At the r2SCAN+rVV10 level, the reaction Si-O + HCl → Si-Cl + H-O of one molecule with one Si-O bond in amorphous Si28B6P4O75 (BPSG, 3 B : 2 P : 14 Si) (TS structure for a 1.61 Å scissile bond chosen as representative, where the attacked silicon has 4 O ligands and the leaving oxygen binds 2 Si at 147° to the bond) (remark: the glass is a bond-switching model; the highest of 2 saddles) shows a distance from the attacked Si to the leaving O of 1.89 Å, a distance from the attacked Si to the molecule's Cl of 2.23 Å, a distance from the molecule's Cl to the transferred H of 2.30 Å and a distance from the leaving O to the transferred H of 0.98 Å. At the r2SCAN+rVV10 level, the reaction Si-O + CH3OH → Si-OCH3 + H-O of one molecule with one Si-O bond in glassy Si2N2O (unreacted molecule next to one representative bond, d(Si–O) = 1.64 Å, ∠Si–O–Si = 114°, attacked Si bound to 1 O + 3 N, leaving O to 2 Si) (remark: a learned potential made the glass; other bonds change too) shows a distance from the attacked Si to the leaving O of 1.62 Å, a distance from the attacked Si to the molecule's O of 3.08 Å, a distance from the molecule's O to the transferred H of 1.00 Å and a distance from the leaving O to the transferred H of 2.96 Å. According to r2SCAN+rVV10, the reaction Si-O + H2 → Si-H + H-O of one molecule with one Si-O bond in non-crystalline SiOₓ of composition x = 1.75 (Si40O70 cell) (at one 1.65 Å bond picked for a low transition state, with the attacked Si bonded to 2 O and 2 Si, and the leaving O to 2 Si at an angle of 146° to the bond, with the molecule beside it, before it reacts) (remark: the glass is a bond-switching model) has a distance from the attacked Si to the leaving O of 1.65 Å, a distance from the attacked Si to the molecule's attacking H of 4.32 Å, a distance from the molecule's attacking H to the transferred H of 0.74 Å and a distance from the leaving O to the transferred H of 3.46 Å. At the r2SCAN+rVV10 level, the reaction Si-O + H2 → Si-H + H-O of one molecule with one Si-O bond in non-crystalline SiOₓ of composition x = 1.5 (Si44O66 cell) (at one 1.62 Å bond picked as typical, with the attacked Si bonded to 3 O and 1 Si, and the leaving O to 2 Si at an angle of 148° to the bond, in the product) (remark: the glass is a bond-switching model) shows a distance from the attacked Si to the leaving O of 2.33 Å, a distance from the attacked Si to the molecule's attacking H of 1.47 Å, a distance from the molecule's attacking H to the transferred H of 3.16 Å and a distance from the leaving O to the transferred H of 0.97 Å.